Calculated properties

Cu2SnGeO6 (space group Pmm2) by LDA (remark: not the ground state; doubtful: it includes the strain energy of another functional's geometry) -> ΔE$_{f}$ -1.3 eV atom⁻¹
Al$_{3}$AgAs$_{2}$Te$_{2}$ (space group P$\bar{4}$m2) by LAK (remark: doubtful: it includes the strain energy of another functional's geometry) -> ΔE$_{f}$ -0.5 eV atom⁻¹
CdSnAsBi (space group I212121) by PBEsol+D3(BJ) (remark: doubtful: it includes the strain energy of another functional's geometry) -> ΔE$_{f}$ 0.1 eV atom⁻¹
2H-CuYO$_{2}$ by LDA -> ΔE$_{f}$ -2.6 eV atom⁻¹
Pt$_{8}$Re (space group I4/mmm) by LDA -> ΔE$_{f}$ -0.1 eV atom⁻¹
In2Ga3N2As3 (space group Imm2) by MACE-MPA-0 (machine-learned potential) (remark: doubtful: it relaxed to a cell whose proportions differ from the given one's by over 8%) -> ΔE$_{f}$ -0.1 eV atom⁻¹
BSeF (space group P3m1) by PET-MAD-S 1.6+D3(BJ) (machine-learned potential) -> ΔE$_{f}$ -1.4 eV atom⁻¹
NaAlP2Se3S3 (space group P1) by PET-OMat-S+D3(BJ) (machine-learned potential) -> ΔE$_{f}$ -0.6 eV atom⁻¹